First-principles data

Compound; Space group; System; Functional; Result
SnFeSc3; No. 221; -; DFT (PBEsol); volume 21.2 Å³ per atom
SnAu2MgS4; No. 111; -; SevenNet-l3i5 (machine-learned potential); energy of formation -0.34 eV per atom
CdCsCO3F; No. 187; -; PBEsol+D3(BJ); mean electron mass 0.38 electron masses
Al8Fe4Hf; No. 139; P = 5 GPa; DFT (r2SCAN); "transverse speed of sound in a polycrystal 4.271 km/s; elastic Debye temperature 591.3 K"